Calculated properties

Q: What does r2SCAN+SOC give for La2Y2PSbBi2 (P2/m) (-2.4% biaxial strain in the (100) plane)?
A: The density of states within about 0.2 eV of the Fermi level is 0.157 states/eV per atom.

Task: estimate the HSE06 result for orthorhombic tungsten diphosphide (+2% biaxial strain in the (001) plane).
Answer: density of states within about 0.2 eV of the Fermi level 0.158 states/eV per atom, energy relative to the unstrained cell 15.72 meV/atom and mean in-plane stress, positive in tension 8.429 GPa

Q: What does PBEsol give for orthorhombic AuPdRhZr (Pmmm) (-1.6% uniaxial strain along [010])?
A: The density of states within about 0.2 eV of the Fermi level is 0.172 states/eV per atom, the mean Fermi velocity is 3.849 10⁵ m/s, the energy relative to the unstrained cell is 2.388 meV/atom and the uniaxial stress, positive in tension is -3.014 GPa.

Q: What does PBEsol give for monoclinic PS2Sc (C2/c)?
A: The density of states within about 0.2 eV of the Fermi level is 0.370 states/eV per atom.

Q: What does HSEsol+SOC give for cubic CuGaIrZn (F-43m)?
A: The density of states within about 0.2 eV of the Fermi level is 0.319 states/eV per atom and the mean Fermi velocity is 9.319 10⁵ m/s.

Q: What does LDA give for rhombohedral vanadium(III) sulfide (R-3c)?
A: The density of states within about 0.2 eV of the Fermi level is 0.632 states/eV per atom.

Q: What does LDA give for rhombohedral SrZn (R-3m)?
A: The density of states within about 0.2 eV of the Fermi level is 0.867 states/eV per atom and the mean Fermi velocity is 3.333 10⁵ m/s.

Q: What does HSE06 give for orthorhombic TeZr5 (Cmmm) (at 8 GPa)?
A: The density of states within about 0.2 eV of the Fermi level is 0.907 states/eV per atom.

Q: What does WC give for Ag2Zn (Fmmm)?
A: The density of states within about 0.2 eV of the Fermi level is 0.270 states/eV per atom and the mean Fermi velocity is 11.44 10⁵ m/s.

Task: estimate the r2SCAN result for eta-AuSn4 (Ccce) (+0.8% uniaxial strain along [001]).
Answer: density of states within about 0.2 eV of the Fermi level 0.405 states/eV per atom, energy relative to the unstrained cell 0.445 meV/atom and uniaxial stress, positive in tension 0.622 GPa

Q: What does r2SCAN give for tetragonal Al2NbRh (P4/mmm)?
A: The density of states within about 0.2 eV of the Fermi level is 0.356 states/eV per atom, the mean Fermi velocity is 5.201 10⁵ m/s, the shear modulus (Hill average) is 92.85 GPa, the Young's modulus (Hill average) is 237.2 GPa, the elastic constant C11 is 311.5 GPa and the elastic constant C12 is 103.9 GPa.

Task: estimate the PBEsol result for orthorhombic TaW3 (Immm) (+2% biaxial strain in the (001) plane, other dimensions held).
Answer: density of states within about 0.2 eV of the Fermi level 0.381 states/eV per atom, mean Fermi velocity 7.528 10⁵ m/s, energy relative to the unstrained cell 25.55 meV/atom and mean in-plane stress, positive in tension 12.12 GPa

Task: estimate the r2SCAN+SOC result for CrB-type NbB (Cmcm) (+4.5% biaxial strain in the (010) plane).
Answer: density of states within about 0.2 eV of the Fermi level 0.223 states/eV per atom, mean Fermi velocity 5.287 10⁵ m/s, energy relative to the unstrained cell 82.89 meV/atom and mean in-plane stress, positive in tension 23.91 GPa

Task: estimate the HSE06 result for tetragonal Al3Ru2Ti (P4/mmm) (on the lattice of TiCo2Al3).
Answer: density of states within about 0.2 eV of the Fermi level 0.458 states/eV per atom

Task: estimate the LDA result for hexagonal AgCuZn2 (P63/mmc) (on the lattice of MgCuZn2).
Answer: density of states within about 0.2 eV of the Fermi level 0.360 states/eV per atom

Task: estimate the HSE06 result for tetragonal CaNiRhSi2 (I-4m2).
Answer: density of states within about 0.2 eV of the Fermi level 0.429 states/eV per atom, shear modulus (Hill average) 64.87 GPa, Young's modulus (Hill average) 165.4 GPa, elastic constant C11 189.2 GPa, elastic constant C12 67.87 GPa and elastic constant C13 99.58 GPa

Q: What does LDA give for cubic AgGaHf2 (Fm-3m)?
A: The density of states within about 0.2 eV of the Fermi level is 0.430 states/eV per atom and the mean Fermi velocity is 2.450 10⁵ m/s.

Task: estimate the optB88-vdW result for rhombohedral CCrNTi (R3m) (at 7.5 GPa).
Answer: density of states within about 0.2 eV of the Fermi level 0.712 states/eV per atom, mean Fermi velocity 2.498 10⁵ m/s, spin polarisation near the Fermi level 43.47 % and largest spin moment on one atom 1.795 μB

Q: What does r2SCAN give for cubic AlCa3N (Pm-3m) (on the lattice of Ca3GaN)?
A: The density of states within about 0.2 eV of the Fermi level is 0.636 states/eV per atom, the Drude plasma energy (mean over directions) is 3.778 eV and the resistivity times mean free path, ρλ (mean over directions) is 16.06 10⁻¹⁶ Ω m².

Q: What does r2SCAN+SOC give for cubic AlNb6Pt (Pm-3)?
A: The density of states within about 0.2 eV of the Fermi level is 1.338 states/eV per atom.

Q: What does OFR2 give for NbAsP (P4/nmm) (on the lattice of HfAsP)?
A: The density of states within about 0.2 eV of the Fermi level is 0.421 states/eV per atom.

Q: What does LDA+SOC give for cubic BN3Ti4 (Pm-3m)?
A: The density of states within about 0.2 eV of the Fermi level is 0.370 states/eV per atom.

Task: estimate the r2SCAN result for tetragonal InSc2Zn (P4/mmm) (+4.5% shear strain between [100] and [001]).
Answer: density of states within about 0.2 eV of the Fermi level 0.678 states/eV per atom, mean Fermi velocity 3.158 10⁵ m/s, energy relative to the unstrained cell 9.528 meV/atom and shear stress 3.330 GPa

Task: estimate the LDA result for cubic AgLuMg2 (F-43m) (on the lattice of Mg2LaAg).
Answer: density of states within about 0.2 eV of the Fermi level 0.742 states/eV per atom and mean Fermi velocity 5.257 10⁵ m/s